Calculated properties

YbBi2O4Cl (P4/mmm); r²SCAN; calculated bandgap energy 0.94 eV
CsReF6 (R-3m); PBE; formation enthalpy -2.43 eV/atom
LuUAs2 (R-3m); r²SCAN; V/N 24.1 Å³/atom
Th2AsN2 (C2/m); r²SCAN; magnetization M 0.00 μB/atom
ordered Cs0.5Rb0.5Cl (P4/mmm); r2SCAN+rVV10; magnetization M 0.00 μB/atom
trirutile-type nickel antimonate; r2SCAN+U; V/N 11.2 Å³/atom
CoHf(BO3)2 (R-3); PBE; largest atomic magnetic moment 2.54 μB; magnetic polarization J 0.00 T; min(E_non-FM) − EFM -2 meV per magnetic atom
BeCO3 (P3121); r2SCAN0; magnetization M 0.00 μB/atom
Hg4S3 (C2); HSE06+D3; calculated smallest direct band-gap energy Eg,dir 2.01 eV; calculated band gap with SOC 1.81 eV; ρ_calc 9.05 g cm⁻³; energy relative to the most stable decomposition products 21 meV per atom
Ra2FeO4 (I4/mmm); r²SCAN; mass loss as O2 in the first decomposition step 1.4 %
Nb7C3Te8 (P-3m1); PBE; formation enthalpy -0.50 eV/atom
CsNiO2 (I-42d); PBE+U; V/N 18.3 Å³/atom